| Crystal | Space group | Case | Method | Remark | Result | lab value |
|---|---|---|---|---|---|---|
| Ni | No. 166 | - | HISS | doubtful: the run may have ended in a false, metastable or unconverged electronic or spin state | density of states within about 0.4 eV of the Fermi level 0.215 states/eV per atom; spin polarisation near the Fermi level -0.88 %; largest spin moment on one atom 1.046 μB | Ni (fcc, Fm-3m): ordered moment 0.6 μB (for Ni, 0 K, neutron diffraction) |
| Ba4AsSe2Cl | P2/m | S substituting for As, 1 in 4 | r²SCAN | - | lattice constant a 8.056 Å; lattice constant b 4.688 Å; lattice constant c 8.078 Å; mean distance from the doped site to its 6 nearest neighbours 3.272 Å; change in volume per atom -1.565 % | - |
| Ti4AuC2As | No. 187 | (11-20)-oriented surface, d_slab = 6.2 Å | r2SCAN+SOC | doubtful: it includes the strain energy of another functional's geometry | surface energy 2.06 J/m² | - |
| K2LiInAs2 | Cmce | (110) surface, 9.9 Å film | LAK | - | electron affinity 2.52 eV | - |
| Bi2Se3 | P21/m | (100) surface, 7.2 Å film | mBEEF | doubtful: it includes the strain energy of another functional's geometry | surface energy 0.10 J/m² | - |
| MgHg3Se2Te2 | No. 25 | aluminum-for-mercury substitution (next to 2 Se and 2 Te), 1/12 substitution | r²SCAN | - | lattice constant a 4.481 Å; lattice constant b 4.533 Å; lattice constant c 12.46 Å; mean distance from the doped site to its 4 nearest neighbours 2.551 Å; change in volume per atom -0.375 % | - |
| potassium tantalum lead oxide K3Ta2PbO9 | No. 164 | neutral potassium vacancy (site 2 of 2), 30-atom supercell | TM | - | density of states within about 0.4 eV of the Fermi level 0.544 states/eV per atom | - |
| MoP | P3m1 | Zr substituting for Mo, 1 in 18 | PET-MAD-S 1.6 (machine-learned potential) | - | substitution energy -0.93 eV | - |
| beta-W | - | cadmium at a substitutional site (14-fold site), 1/32 substitution | r2SCAN+SOC | - | density of states within about 0.4 eV of the Fermi level 0.392 states/eV per atom | - |
| Zr2V3Cr intermetallic | No. 166 | - | r2SCAN+SOC | - | density of states within about 0.4 eV of the Fermi level 1.309 states/eV per atom | - |
| HgZn4S5 | I-4 | neutral H interstitial, 30-atom cell, from the pure elements | TM | doubtful: it includes the strain energy of another functional's geometry | formation energy 1.81 eV | - |
| Cr2Rh | Fd-3m | V substituting for Cr, 1 in 16 | GGA-PBEsol | - | density of states within about 0.4 eV of the Fermi level 0.886 states/eV per atom | - |
| Tl2S2Te | No. 36 | - | GGA-PBEsol | - | lowest optical phonon at the zone centre (negative if imaginary) 26.90 cm⁻¹ | - |
| Ni5In3 | Cmmm | - | HSE03 | - | calculated band gap 0.00 eV | - |
| Ir2Co2NiAl5 intermetallic | - | slab cut parallel to the (110) plane, ~8 Å thick ({101} of the parent tetragonal lattice), outermost Al replaced by Ag | r²SCAN | - | calculated band gap 0.00 eV | - |
| Ir3Rh2Cu2 | Imm2 | - | r²SCAN | - | volume 13.4 Å³ per atom | - |
| NaCl-type TmS | - | - | SOGGA | doubtful: the average over energy may be far from the value at the Fermi level itself, and can even change the other way | density of states within about 0.2 eV of the Fermi level 4.325 states/eV per atom | - |
| W4Ru3Ir | Fmm2 | - | PET-OMAD-S (machine-learned potential) | - | volume 14.6 Å³ per atom | - |
| barium strontium magnesium silicide Ba4Sr3MgSi4 | No. 6 | - | LAK | doubtful: it includes the strain energy of another functional's geometry | formation energy -0.36 eV per atom | - |
| Al3PAs2 | Cmc21 | - | TASK | doubtful | electron effective mass 0.31 electron masses | - |
| Au3SnBi3 intermetallic | - | slab cut parallel to the (10-11) plane, around 14 Å in thickness, indices relative to the ordered structure's axes, outermost Bi exchanged for As | HSE | - | work function 4.58 eV | - |
| Cu2HgSnTe4 | I-42m | Mg substituting for Hg, 1 in 4 | HISS | - | calculated widest gap near the Fermi level 0.853 eV; calculated gap between filled and empty levels 0.853 eV | - |
| Ti3InN2 | P63/mmc | neutral Ti vacancy (6-fold site), 48-atom cell, from the pure elements | r²SCAN | - | formation energy 3.20 eV | - |
| LaNi2Ga intermetallic | No. 166 | (11-20)-oriented surface, d_slab = 12.4 Å | DFT-LDA | doubtful: it includes the strain energy of another functional's geometry | surface energy 1.60 J/m² | - |